Simulation summary

We ran r2SCAN ΔSCF on a Zn atom (with a share of the trapped electrons; neighbours O at 2.01, 2.05 and 2.08 Å; nearest metal Zn at 2.44 Å; 4.5 Å from the defect) at interstitial H (charge -1; as a hydroxyl; nearest metals Zn at 2.3 Å, Zn at 2.5 Å, Zn at 2.5 Å, Zn at 2.6 Å and Zn at 2.9 Å) in amorphous 1:1:4 indium-gallium-zinc oxide (remark: not checked against measurements; a learned potential made the glass; metals trap two of the electrons, and in HSE06 such forms are almost never as stable as charge +1; includes a lasting rearrangement of the glass; without the cell's charged background, about 0.2 eV higher per unit of positive charge) and found that its core-electron binding energy shift ΔCEBE of Zn 2p from the Zn mean in the defect-free film is 0.10 eV.
We ran r2SCAN ΔSCF on a Zn atom (neighbours O at 1.86, 1.92, 2.05 and 2.28 Å; nearest metal Ga at 2.73 Å; 1.53 Å from the defect) at an O vacancy (charge +2; the missing O was bonded to 2 Ga and 1 Zn; nearest metals Zn at 1.5 Å, Ga at 2.1 Å, Ga at 2.9 Å, Zn at 3.1 Å and Ga at 3.3 Å) in Ga-Zn-O in the amorphous phase (Ga:Zn at. ratio 1:1) (remark: not checked against measurements; a learned potential made the glass; includes a lasting rearrangement of the glass; without the cell's charged background, about 0.2 eV higher per unit of positive charge) and found that its core-electron binding energy shift ΔCEBE of Zn 2p from the Zn mean in the defect-free film is 0.56 eV.
We ran r2SCAN ΔSCF on a Zn atom (with a share of the trapped electrons; neighbours O at 1.98, 2.07 and 2.09 Å; nearest metal Zn at 2.54 Å; 1.74 Å from the defect) at an O vacancy (charge 0; the missing O was bonded to 4 Zn; nearest metals Zn at 1.3 Å, Zn at 1.7 Å, Zn at 1.8 Å, Zn at 2.9 Å and Zn at 3.5 Å) in amorphous Ga-Zn oxide (Ga:Zn = 1:5) (remark: not checked against measurements; a learned potential made the glass) and found that its core-electron binding energy shift ΔCEBE of Zn 2p from the Zn mean in the defect-free film is -0.12 eV.
When the nearest metal to an H on metal at interstitial H (charge -1) in amorphous 3:1:2 indium-gallium-zinc oxide is calculated with r2SCAN ΔSCF (remark: not checked against measurements; a learned potential made the glass; without the cell's charged background, about 0.2 eV higher per unit of positive charge; some sites aren't minima in HSE06; some sites include a lasting rearrangement of the glass; most sites probably have a lower form), the Zn 2p core-level binding energy shift relative to the Zn average in the defect-free film, averaged over the 6 sites bonded to 3 O and 1 H is 0.01 eV and the Zn 2p core-level binding energy shift relative to the Zn average in the defect-free film, averaged over the 7 sites bonded to 4 O and 1 H is 0.09 eV.
When a Zn atom (neighbours O at 1.91, 1.93 and 2.02 Å; H at 1.71 Å; nearest metal Zn at 2.72 Å; 1.71 Å from the defect) at interstitial H (charge -1; as H on metal; nearest metals Zn at 1.7 Å, In at 1.9 Å, Zn at 2.7 Å, Zn at 2.8 Å and Zn at 3.0 Å) in In-Zn-O in the amorphous phase (In:Zn at. ratio 1:5) is calculated with LAK ΔSCF on r2SCAN geometries (remark: not checked against measurements; a learned potential made the glass; usually not the lowest form at this charge; includes a lasting rearrangement of the glass; without the cell's charged background, about 0.2 eV higher per unit of positive charge), the core-electron binding energy shift ΔCEBE of Zn 2p from the Zn mean in the defect-free film is 0.07 eV.
When N at the O position neighboring Zn at the Ga position in beta-Ga2O3 (charge 0, on the O site with 3 Ga at 1.84 to 1.94 Å and the Ga site with 4 O at 1.84 to 1.87 Å, atom: Zn with 3 O at 1.90 to 1.97 Å and 1 N at 2.00 Å, part of the defect) is calculated with HSE06 ΔSCF on r2SCAN geometries (remark: such values missed their lab check, which had only other elements), the Zn 2p core-level shift with respect to Zn_Ga in the -1 charge state is 0.54 eV.
We ran HSE06 ΔSCF on r2SCAN geometries on the metal atom (of those within 4 Å) whose 1s level changes most at an O vacancy (charge +2) in amorphous 1:4:1 indium-gallium-zinc oxide (remark: not checked against measurements; a learned potential made the glass; without the cell's charged background, about 0.2 eV higher per unit of positive charge; most sites include a lasting rearrangement of the glass) and found that its Zn 2p CLS (min. of 8 Zn sites, site BE minus average Zn BE in the defect-free film) is -0.21 eV and its Zn 2p binding energy minus its mean over Zn atoms in the defect-free film, highest of 8 sites where the atom in question is Zn is 1.12 eV.
When the nearest metal to an H on metal at an O vacancy holding one H (charge -1; with two electrons trapped on metals) in amorphous 5:1:6 indium-gallium-zinc oxide is calculated with HSE06 ΔSCF on r2SCAN geometries (remark: not checked against measurements; a learned potential made the glass; without the cell's charged background, about 0.2 eV higher per unit of positive charge; most sites may ionize in a larger cell; some sites aren't minima in HSE06; some sites include a lasting rearrangement of the glass; most sites are probably less stable than at charge +1), the Zn 2p ⟨ΔEb⟩ over 13 Zn sites (zero at the mean Zn binding energy of the film without defects) is 0.14 eV, the Zn 2p CLS (min. of 13 Zn sites, site BE minus average Zn BE in the defect-free film) is -0.20 eV and the Zn 2p binding energy minus its mean over Zn atoms in the defect-free film, highest of 13 sites where the atom in question is Zn is 0.48 eV.
When a Zn atom (neighbours O at 1.90, 1.97 and 2.02 Å; H at 1.64 Å; nearest metal Zn at 2.72 Å; 1.64 Å from the defect) at an O vacancy with one H 2.3 Å away (charge -1; as H on metal; the missing O was bonded to 1 In, 1 Ga and 1 Zn; the metals nearest to the vacant site are Ga at 1.6 Å, In at 1.8 Å, Zn at 2.6 Å, Zn at 2.9 Å and Ga at 3.4 Å) in amorphous 2:1:1 indium-gallium-zinc oxide is calculated with HSE06 ΔSCF on r2SCAN geometries (remark: not checked against measurements; a learned potential made the glass; metals trap two of the electrons, and in HSE06 such forms are almost never as stable as charge +1; without the cell's charged background, about 0.2 eV higher per unit of positive charge), the core-electron binding energy shift ΔCEBE of Zn 2p from the Zn mean in the defect-free film is -0.53 eV.
When a Zn atom (neighbours O at 1.86, 1.87, 2.11 and 2.42 Å; nearest metal Ga at 2.81 Å; 2.44 Å from the defect) at an O vacancy (charge +2; the missing O was bonded to 2 Ga and 1 Zn; nearest metals Ga at 1.8 Å, Zn at 2.4 Å, Ga at 2.5 Å, Ga at 3.2 Å and Ga at 3.5 Å) in Ga-Zn-O in the amorphous phase (Ga:Zn at. ratio 5:1) is calculated with HSE06 ΔSCF on r2SCAN geometries (remark: not checked against measurements; a learned potential made the glass; without the cell's charged background, about 0.2 eV higher per unit of positive charge), the core-electron binding energy shift ΔCEBE of Zn 2p from the Zn mean in the defect-free film is 0.89 eV.
We ran r2SCAN ΔSCF on a Zn atom (with a share of the trapped electrons; neighbours O at 1.94, 2.11 and 2.26 Å; nearest metal Zn at 2.37 Å; 3.62 Å from the defect) at interstitial H (charge -1; as a hydroxyl; nearest metals Ga at 2.3 Å, Zn at 2.4 Å, Ga at 2.6 Å, Ga at 2.7 Å and Zn at 2.8 Å) in Ga-Zn-O in the amorphous phase (Ga:Zn at. ratio 1:2) (remark: not checked against measurements; a learned potential made the glass; it may ionize in a larger cell; metals trap two of the electrons, and in HSE06 such forms are almost never as stable as charge +1; without the cell's charged background, about 0.2 eV higher per unit of positive charge) and found that its core-electron binding energy shift ΔCEBE of Zn 2p from the Zn mean in the defect-free film is -0.50 eV.
We ran HSE06 ΔSCF on r2SCAN geometries on a Zn atom (neighbours O at 1.92, 2.12 and 2.13 Å; H at 1.72 Å; nearest metal Zn at 2.97 Å; 1.72 Å from the defect) at an O vacancy with one H 4.3 Å away (charge -1; as H on metal; the missing O was bonded to 2 In and 2 Zn; the metals nearest to the vacant site are In at 1.7 Å, Zn at 1.9 Å, Zn at 2.0 Å, Zn at 2.6 Å and Zn at 3.3 Å) in amorphous 1:1:2 indium-gallium-zinc oxide (remark: not checked against measurements; a learned potential made the glass; it may ionize in a larger cell; metals trap two of the electrons, and in HSE06 such forms are almost never as stable as charge +1; includes a lasting rearrangement of the glass; without the cell's charged background, about 0.2 eV higher per unit of positive charge) and found that its core-electron binding energy shift ΔCEBE of Zn 2p from the Zn mean in the defect-free film is -0.16 eV.
We ran r2SCAN ΔSCF on a vacancy of Se in zinc-blende ZnSe in F-43m (charge 0, atom: Zn with 3 Se at 2.38 Å, 3.0 Å from the defect) (remark: such values missed their lab check, which had only other elements) and found that its Zn 2p core-electron binding energy shift (ΔCEBE) relative to the pristine lattice is 0.57 eV, its initial-state Zn 2p binding-energy shift with respect to the pristine crystal is 0.55 eV and its final-state relaxation contribution to the Zn 2p BE shift from the perfect-lattice value is 0.02 eV.
We ran HSE06 ΔSCF on r2SCAN geometries on a Zn atom (neighbours O at 1.85, 1.96 and 2.04 Å; H at 1.65 Å; nearest metal Zn at 2.68 Å; 1.65 Å from the defect) at an O vacancy holding one H (charge +1; as H on metal; the missing O was bonded to 1 In, 1 Ga and 2 Zn; nearest metals Zn at 1.9 Å, Zn at 2.0 Å, Ga at 2.1 Å, In at 2.4 Å and In at 3.3 Å) in amorphous In-Ga-Zn oxide (In:Ga:Zn = 2:3:1) (remark: not checked against measurements; a learned potential made the glass; without the cell's charged background, about 0.2 eV higher per unit of positive charge) and found that its core-electron binding energy shift ΔCEBE of Zn 2p from the Zn mean in the defect-free film is 0.21 eV.
When a Zn atom (neighbours O at 1.93, 2.02 and 2.06 Å; H at 1.63 Å; nearest metal Zn at 3.20 Å; 1.63 Å from the defect) at an O vacancy holding one H (charge -1; as H on metal; the missing O was bonded to 2 In and 2 Zn; nearest metals Zn at 1.7 Å, In at 1.9 Å, Zn at 2.2 Å, In at 2.4 Å and Zn at 3.3 Å) in amorphous 3:1:1 indium-gallium-zinc oxide is calculated with LAK ΔSCF on r2SCAN geometries (remark: not checked against measurements; a learned potential made the glass; it may ionize in a larger cell; metals trap two of the electrons, and in HSE06 such forms are almost never as stable as charge +1; without the cell's charged background, about 0.2 eV higher per unit of positive charge), the core-electron binding energy shift ΔCEBE of Zn 2p from the Zn mean in the defect-free film is 0.14 eV.
When a Zn atom (with a share of the trapped electrons; neighbours O at 1.98, 2.01 and 2.04 Å; nearest metal In at 2.56 Å; 1.89 Å from the defect) at an O vacancy holding one H (charge -1; as H on metal; the missing O was bonded to 2 In and 2 Zn; nearest metals Zn at 1.9 Å, In at 1.9 Å, Zn at 2.4 Å, In at 2.6 Å and Zn at 3.0 Å) in In-Zn-O in the amorphous phase (In:Zn at. ratio 1:2) is calculated with HSE06 ΔSCF on r2SCAN geometries (remark: not checked against measurements; a learned potential made the glass; it may ionize in a larger cell; metals trap two of the electrons, and in HSE06 such forms are almost never as stable as charge +1; without the cell's charged background, about 0.2 eV higher per unit of positive charge), the core-electron binding energy shift ΔCEBE of Zn 2p from the Zn mean in the defect-free film is -0.22 eV.
When P at the S position in zinc blende ZnS in F-43m (charge -1, atom: Zn with 1 P at 2.26 Å and 3 S at 2.37 to 2.38 Å, 2.3 Å from the defect) is calculated with r2SCAN ΔSCF (remark: such values missed their lab check, which had only other elements), the Zn 2p core-electron binding energy shift (ΔCEBE) relative to the pristine lattice is -0.90 eV, the initial-state Zn 2p binding-energy shift with respect to the pristine crystal is -0.73 eV and the final-state relaxation contribution to the Zn 2p BE shift from the perfect-lattice value is -0.17 eV.
We ran LAK ΔSCF on r2SCAN geometries on a metal with a share of the trapped electrons at an O vacancy holding one H (charge -1; with two electrons trapped on metals) in In-Zn-O in the amorphous phase (In:Zn at. ratio 1:3) (remark: not checked against measurements; a learned potential made the glass; without the cell's charged background, about 0.2 eV higher per unit of positive charge; most sites may ionize in a larger cell; some sites aren't minima in HSE06; some sites include a lasting rearrangement of the glass; most sites are probably less stable than at charge +1) and found that its Zn 2p ⟨ΔEb⟩ over 25 Zn sites (zero at the mean Zn binding energy of the film without defects) is 0.07 eV, its Zn 2p CLS (min. of 25 Zn sites, site BE minus average Zn BE in the defect-free film) is -0.37 eV, its Zn 2p binding energy minus its mean over Zn atoms in the defect-free film, highest of 25 sites where the atom in question is Zn is 0.48 eV, its avg. ΔBE(Zn 2p) (7 sites bonded to 2 O, vs. mean Zn BE of the defect-free film) is 0.27 eV, its Zn 2p core-level binding energy shift relative to the Zn average in the defect-free film, averaged over the 3 sites bonded to 2 O and 1 H is 0.21 eV and its avg. ΔBE(Zn 2p) (14 sites bonded to 3 O, vs. mean Zn BE of the defect-free film) is -0.05 eV.
We ran LAK ΔSCF on r2SCAN geometries on a Zn atom (neighbours O at 1.93, 2.11, 2.14 and 2.48 Å; H at 1.64 Å; nearest metal Ga at 2.82 Å; 1.64 Å from the defect) at an O vacancy holding two H (charge 0; as two H on metals; the missing O was bonded to 3 In and 1 Zn; nearest metals Zn at 2.3 Å, In at 2.3 Å, In at 2.4 Å, In at 2.5 Å and In at 3.0 Å) in amorphous 1:3:6 indium-gallium-zinc oxide (remark: not checked against measurements; a learned potential made the glass) and found that its core-electron binding energy shift ΔCEBE of Zn 2p from the Zn mean in the defect-free film is 0.35 eV.
When a Zn atom (with a share of the trapped electrons; neighbours O at 2.00, 2.05 and 2.08 Å; nearest metal Ga at 2.42 Å; 2.46 Å from the defect) at interstitial H (charge -1; as a hydroxyl; nearest metals Zn at 2.5 Å, In at 2.6 Å, In at 2.7 Å, In at 2.7 Å and In at 2.7 Å) in melt-quenched amorphous InGaZnO4 (quench rate 3 K/ps) is calculated with LAK ΔSCF on r2SCAN geometries (remark: not checked against measurements; a learned potential made the glass; metals trap two of the electrons, and in HSE06 such forms are almost never as stable as charge +1; includes a lasting rearrangement of the glass; without the cell's charged background, about 0.2 eV higher per unit of positive charge), the core-electron binding energy shift ΔCEBE of Zn 2p from the Zn mean in the defect-free film is -0.25 eV.
We ran HSE06 ΔSCF on r2SCAN geometries on a Zn atom (neighbours O at 2.00, 2.01, 2.03, 2.04 and 2.48 Å; nearest metal Zn at 2.80 Å) in amorphous 5:1:3 indium-gallium-zinc oxide (defect-free, melt-quenched sample 6) (remark: not checked against measurements; a learned potential made the glass) and found that its core-electron binding energy shift ΔCEBE of Zn 2p from the Zn mean in the defect-free film is 0.06 eV.
We ran HSE06 ΔSCF on r2SCAN geometries on a Zn atom (neighbours O at 1.95, 1.97, 2.06 and 2.12 Å; nearest metal Ga at 2.84 Å; 3.94 Å from the defect) at an O vacancy (charge +2; the missing O was bonded to 3 Ga; nearest metals Ga at 2.5 Å, Ga at 3.3 Å, Zn at 3.3 Å, Zn at 3.4 Å and Ga at 3.5 Å) in Ga-Zn-O in the amorphous phase (Ga:Zn at. ratio 2:1) (remark: not checked against measurements; a learned potential made the glass; includes a lasting rearrangement of the glass; without the cell's charged background, about 0.2 eV higher per unit of positive charge) and found that its core-electron binding energy shift ΔCEBE of Zn 2p from the Zn mean in the defect-free film is 0.62 eV.
When a Zn atom (neighbours O at 2.01, 2.02, 2.03, 2.08 and 2.44 Å; nearest metal Zn at 2.79 Å) in amorphous 10:1:1 indium-gallium-zinc oxide (defect-free, melt-quenched sample 6) is calculated with LAK ΔSCF on r2SCAN geometries (remark: not checked against measurements; a learned potential made the glass), the core-electron binding energy shift ΔCEBE of Zn 2p from the Zn mean in the defect-free film is 0.08 eV.
We ran r2SCAN ΔSCF on a Zn atom (neighbours O at 2.03, 2.10, 2.11 and 2.13 Å; H at 1.61 Å; nearest metal Zn at 3.09 Å; 1.61 Å from the defect) at an O vacancy holding one H (charge -1; as H on metal; the missing O was bonded to 2 Ga and 1 Zn; nearest metals Ga at 1.4 Å, Ga at 2.1 Å, Zn at 2.6 Å, Ga at 2.9 Å and Ga at 3.1 Å) in amorphous In-Ga-Zn oxide (In:Ga:Zn = 1:2:1) (remark: not checked against measurements; a learned potential made the glass; it may ionize in a larger cell; metals trap two of the electrons, and in HSE06 such forms are almost never as stable as charge +1; without the cell's charged background, about 0.2 eV higher per unit of positive charge) and found that its core-electron binding energy shift ΔCEBE of Zn 2p from the Zn mean in the defect-free film is -0.44 eV.